A neutral O monovacancy (V_O) in cesium auride oxide in P63/mmc (30-atom cell) was studied in r2SCAN, where its computed width of the largest electronic gap close to EF equals 1.401 eV and its computed energy separation between the highest filled and lowest empty states equals 0.000 eV.

Within HSE06+D3, Hf3Ti2Se10 in C2/m is found to have a computed lowest direct band-gap energy E_dir of 0.766 eV.

A neutral Ru monovacancy (V_Ru) (site 2 of 3) in Sc4Ru3Pd in P4/mmm (32-atom cell, from the pure elements) was studied in OFR2 (remark: doubtful: it includes the strain energy of another functional's geometry), where its ΔEf equals 0.9 eV.

TiTaW2 in F-43m was studied in PBEsol, where its C44 equals 79.24 GPa, its isotropic Poisson ratio (VRH) equals 0.344, its speed of sound (longitudinal, polycrystalline) equals 4.729 km/s, its polycrystalline transverse sound velocity equals 2.307 km/s and its Debye characteristic temperature from elastic data equals 306.0 K.